DFT results

At the DFT (r2SCAN) level, V_Ga near the interface of Al2O3 with the (110) face of In0.5Ga0.5As (depth 1.0 Å into In0.5Ga0.5As from interface 1 (top In0.5Ga0.5As(110)/Al2O3 interface), bonded to 3 As and 1 O) (remark: one site in one model; the defect moves or rebonds away from this site; includes a wider rearrangement of the stack; not converged with the cell's size; the same calculation in HSE06 missed its lab check) shows a disproportionation energy U_eff for 2 D^q → D^(q+1) + D^(q−1), q = +2 of -0.23 eV, a disproportionation energy U_eff for 2 D^q → D^(q+1) + D^(q−1), q = +1 of 0.92 eV and a disproportionation energy U_eff for 2 D^q → D^(q+1) + D^(q−1), q = 0 of -0.61 eV.

According to hybrid DFT (HSE06), an O vacancy near the interface of amorphous Al2O3 on β-Ga2O3(-201) (6.0 Å into the β-Ga2O3 from interface 1, at a site bonded to 4 Ga) (remark: one site in one model; this method missed its lab check) has a disproportionation energy U_eff for 2 D^q → D^(q+1) + D^(q−1), q = +1 of -0.75 eV.

At the DFT (r2SCAN) level, oxygen vacancy (V_O) in the vicinity of the Al2SiO5/GaN(0001) interface (a-Al2SiO5/GaN(000-1) N-face, interface 2, 4.8 Å into the a-Al2SiO5, site bonded to 3 Al) (remark: one site in one model; includes a wider rearrangement of the stack; not converged with the cell's size; a lower structure may be missing; the same calculation in HSE06 missed its lab check) shows a disproportionation energy U_eff for 2 D^q → D^(q+1) + D^(q−1), q = +1 of -2.00 eV.

At the HISS level, O interstitial near the amorphous HfO2/amorphous InGaZn4O7 interface (0.5 Å deep in the amorphous InGaZn4O7 measured from interface #1, number of bonds: 2 to O for charge +2 e, 2 to Hf and 1 to Zn for charge -2 e) (remark: one site in one model; the defect moves or rebonds away from this site; its depth differs with its charge; the same calculation in HSE06 missed its lab check) shows a disproportionation energy U_eff for 2 D^q → D^(q+1) + D^(q−1), q = +1 of -1.27 eV and a disproportionation energy U_eff for 2 D^q → D^(q+1) + D^(q−1), q = 0 of 2.08 eV.

According to DFT (r2SCAN), the N_O centre near the interface of Al2O3-capped Al0.25Ga0.75N(0001) (a-Al2O3/Al0.25Ga0.75N(0001) Ga-face, interface 1, 2.8 Å into the a-Al2O3, site bonded to 4 Al) (remark: one site in one model; includes a wider rearrangement of the stack; its depth differs with its charge; the same calculation in HSE06 missed its lab check) has a disproportionation energy U_eff for 2 D^q → D^(q+1) + D^(q−1), q = +2 of 0.31 eV, a disproportionation energy U_eff for 2 D^q → D^(q+1) + D^(q−1), q = +1 of 1.21 eV and a disproportionation energy U_eff for 2 D^q → D^(q+1) + D^(q−1), q = 0 of -1.08 eV.

According to DFT (r2SCAN), a Ge vacancy near the interface of SiO2 on Si0.75Ge0.25(110) strained to Si (6.5 Å into the Si0.75Ge0.25 from interface 2, at a site bonded to 1 Ge + 3 Si) (remark: one site in one model; includes a wider rearrangement of the stack; the same calculation in HSE06 missed its lab check) has a disproportionation energy U_eff for 2 D^q → D^(q+1) + D^(q−1), q = 0 of 0.85 eV, a disproportionation energy U_eff for 2 D^q → D^(q+1) + D^(q−1), q = -1 of 0.30 eV and a disproportionation energy U_eff for 2 D^q → D^(q+1) + D^(q−1), q = -2 of 0.55 eV.

At the hybrid DFT (HSE06) level, interstitial H in the near-interface region of the SiO2/GaN(1-100) system (on the a-SiO2 side, 0.1 Å from interface 1, bonds to N: 1 at charge +1, 1 at charge -1) (remark: one site in one model; the H stays a proton, with its electrons on the stack's own atoms; its depth differs with its charge; this method missed its lab check) shows a disproportionation energy U_eff for 2 D^q → D^(q+1) + D^(q−1), q = 0 of 0.05 eV.

At the hybrid DFT (HSE06) level, interstitial C near the polar-face SiO2/4H-SiC interfaces, model 3 (3.6 Å into the 4H-SiC from interface 2, the C face, (000-1), of 4H-SiC against SiO2, bonded to 1 C + 3 Si at charge +2, bonded to 1 C + 3 Si at charge -2) (remark: one site in one model; includes a wider rearrangement of the stack; not converged with the cell's size; its depth differs with its charge; this method missed its lab check) shows a disproportionation energy U_eff for 2 D^q → D^(q+1) + D^(q−1), q = -1 of 0.84 eV.

At the hybrid DFT (HSE06) level, an interstitial H atom near the interface of a SiO2 layer on Si(110) (within amorphous SiO2, 4.4 Å off interface 1, attached to 1 O in charge state q = +1, to 1 Si in charge state q = -1) (remark: one site in one model; its rebonding leaves an atom further out short of a bond; its depth differs with its charge; this method missed its lab check) shows a disproportionation energy U_eff for 2 D^q → D^(q+1) + D^(q−1), q = 0 of -2.03 eV.

At the HISS level, O interstitial near the amorphous HfO2/amorphous SiO2 interface (within amorphous HfO2, 3.4 Å off interface 2, attached to 2 O in charge state q = +2, to 4 Hf in charge state q = -2) (remark: one site in one model; not converged with the cell's size; its depth differs with its charge; the same calculation in HSE06 missed its lab check) shows a disproportionation energy U_eff for 2 D^q → D^(q+1) + D^(q−1), q = +1 of -1.24 eV.

According to hybrid DFT (HSE06), Zn_Al near the a-Al2O3/a-In3GaZn2O8 interface (within a-Al2O3, 0.3 Å beyond interface 1, first shell of 4 O) (remark: one site in one model; involves a charge at which the stack's own anions bond to each other; this method missed its lab check) has a disproportionation energy U_eff for 2 D^q → D^(q+1) + D^(q−1), q = 0 of 0.62 eV.